DFT results

Ni3MgCa2As4 in P-4m2 was studied in r2SCAN meta-GGA, where its real permittivity ε′ at 633 nm equals 0.45 and its imaginary part of the dielectric function at 633 nm equals 4.6.
Within r2SCAN+U, Ba2MnSnO6 in Fm-3m is found to have a conduction-band density-of-states effective mass of 0.44 m_0, an effective density of states in the conduction band at 300 K of 7.3e+18 per cm³, an energy difference from the first conduction band to the next with the same spin of 0.74 eV, a hole mass of 1.9 m_0, a m*_DOS,h of 4.1 m_0 and an effective valence band density of states (300 K) of 2.1e+20 per cm³.
Fe3TiO6 in P1 was studied in r2SCAN+U, where its average volume of iron atoms by Bader partitioning equals 8.2 Å³, its average volume of titanium atoms by Bader partitioning equals 6.9 Å³ and its average volume of oxygen atoms by Bader partitioning equals 12.0 Å³.
Within r2SCAN meta-GGA, Ta3Bi2S6 in P63/mcm is found to have an interband part of Im ε(ω) at a photon energy of 3 eV of 9.3 and an interband part of Im ε(ω) at a photon energy of 5 eV of 7.6.